First-principles data

formula  space group  method  result
K2NiF4-type Rb2CdCl4  -  r2SCAN+rVV10 shifted to the HSE06 gap  direct absorption edge (α = 1 μm⁻¹) 5.12 eV; computed excess of the optical onset over the energy gap 0.54 eV; direct absorption edge (α = 10 μm⁻¹) 5.68 eV; direct contribution to the absorption coefficient at 589 nm 0.00 per μm; η_max of an ideal 0.5 μm thick solar cell (direct transitions only) 0.0 %
HfIr2  C2/m  DFT (r2SCAN)  NN Hf–Ir separation 2.75 angstrom; shortest Ir–Ir distance 2.76 angstrom
Ir2Ga9  P21/c, #14  DFT (r2SCAN)  Ir 5d partial density of states at the Fermi level per eV per Ir atom 0.18; Ga 4s partial density of states at the Fermi level per eV per Ga atom 0.043; Ga 4p partial density of states at the Fermi level per eV per Ga atom 0.16
SrCaF4  P4/mmm, #123  hybrid DFT (HSE06)  computed smallest valence-to-conduction band separation at the same k-point 9.08 eV; computed fundamental gap including spin–orbit effects 9.05 eV
Ba3AuSn3  C2/m, #12  DFT (r2SCAN)  ωp 1.80 eV; square root of the mean-square Fermi velocity 3.37 ×10⁵ m/s; ρ0 × λ 55.9 ×10⁻¹⁶ Ω m²; lowest plasma frequency ωp 0.80 eV; plasma frequency along the direction where it is highest 2.64 eV; ρλ product along the best axis 29.7 ×10⁻¹⁶ Ω m²
Cm2O2(CO3)  Cmcm, #63  DFT (r2SCAN)  total magnetization 0.00 μB per formula unit
C3H4N4  P-1, #2  r2SCAN+rVV10  single-crystal elastic constant C11 30.2 GPa; single-crystal elastic constant C12 13.8 GPa; single-crystal elastic constant C13 14.9 GPa; single-crystal elastic constant C22 55.8 GPa; single-crystal elastic constant C23 6.5 GPa; single-crystal elastic constant C33 21.6 GPa
Sr6Ta2O11  P1, #1  DFT (r2SCAN)  single-crystal elastic constant C11 154 GPa; single-crystal elastic constant C12 67.3 GPa; single-crystal elastic constant C13 62.7 GPa; single-crystal elastic constant C22 162 GPa; single-crystal elastic constant C23 63.3 GPa; single-crystal elastic constant C33 204 GPa
Ti4Pd3Al2  C2/m, #12  DFT (r2SCAN)  ωp 2.34 eV; square root of the mean-square Fermi velocity 2.34 ×10⁵ m/s; ρ0 × λ 22.4 ×10⁻¹⁶ Ω m²; lowest plasma frequency ωp 2.02 eV; plasma frequency along the direction where it is highest 2.70 eV; ρλ product along the best axis 17.3 ×10⁻¹⁶ Ω m²
TaRh6In5  Cmmm, #65  DFT (r2SCAN)  ratio of absorption cross-section to particle volume for a small sphere suspended in water at wavelengths of 400 to 700 nm 13 μm²/μm³; ratio of absorption cross-section to particle volume for a small sphere suspended in water at wavelengths of 700 to 1350 nm 4.9 μm²/μm³
Rb4As2O7  C2, #5  DFT (r2SCAN)  mean atomic volume 19.1 Å3/atom
HfTa2Co9  R-3m, #166  DFT (r2SCAN)  shortest Co–Co distance 2.36 angstrom; NN Hf–Co separation 2.74 angstrom; NN Ta–Co separation 2.74 angstrom
MgIr4Si6  I-42m, #121  DFT (r2SCAN)  ε1 at 633 nm 9.4; imaginary part of the dielectric constant at a wavelength of 633 nm 7.9
CuGaSe2  P3m1, #156  DFT (r2SCAN)  mean Cu Bader volume 14.9 Å³; mean Ga Bader volume 15.8 Å³; mean Se Bader volume 28.9 Å³
Y2ScHf3N6  C2/m  DFT (r2SCAN)  ωp 5.88 eV; square root of the mean-square Fermi velocity 8.71 ×10⁵ m/s; ρ0 × λ 13.0 ×10⁻¹⁶ Ω m²; lowest plasma frequency ωp 5.57 eV; plasma frequency along the direction where it is highest 6.22 eV; ρλ product along the best axis 11.7 ×10⁻¹⁶ Ω m²
Ba2CrO5  C2/m  DFT (r2SCAN)  mean atomic volume 18.1 Å3/atom
Ti10Sn6Sb  P-31m, #162  DFT (r2SCAN)  enthalpy of formation -0.44 eV atom⁻¹
Ba4Si2Te5Se3  P1, #1  r2SCAN+rVV10 shifted to the HSE06 gap  refractive index at 589 nm for light polarized at 43° to a 2.63; refractive index at 589 nm in a direction 47° from the b axis 2.70; RI at 589 nm (along c) 2.80
YPd9Au2  P4/mmm, #123  DFT (r2SCAN)  bulk modulus 161 GPa
K4PaPu3Te8  R-3m, #166  r2SCAN+rVV10  NN Pa–Te separation 3.11 angstrom; NN Pu–Te separation 3.17 angstrom; NN K–Te separation 3.48 angstrom
Ca2AsBr  C2/c, #15  r2SCAN+rVV10  energy above the hull (EAH) 0.0 meV/atom; cohesive energy Ec 4.06 eV atom⁻¹; ρ 3.56 g/cm3
ZrPd2Pt  Cmcm, #63  DFT (r2SCAN)  Zr 4d partial density of states at the Fermi level per eV per Zr atom 0.26; Pd 4d partial density of states at the Fermi level per eV per Pd atom 0.16; Pt 5d partial density of states at the Fermi level per eV per Pt atom 0.14
ThTl  Pbcm, #57  DFT (r2SCAN)  Im ε_inter at ħω = 3 eV 10; Im ε_inter at ħω = 5 eV 10
Y4CON2  I4/mmm  DFT (r2SCAN)  ε1 at 633 nm 6.4; imaginary part of the dielectric constant at a wavelength of 633 nm 5.3